Calculated properties

At the PW91 level, L10 PtZn (P4/mmm) (-3.6% biaxial strain in the (001) plane) shows a density of states within about 0.2 eV of the Fermi level of 0.257 states/eV per atom and a mean Fermi velocity of 10.96 10⁵ m/s.
According to LDA, MgCd2ZnSe4 (P3m1) has a formation energy of -0.73 eV per atom.
At the PBEsol level, InB2P3 (Cmcm) shows a density of states within about 0.4 eV of the Fermi level of 0.255 states/eV per atom.
At the LDA+U level, SnSi3O8 (C2) shows a calculated band gap of 3.13 eV.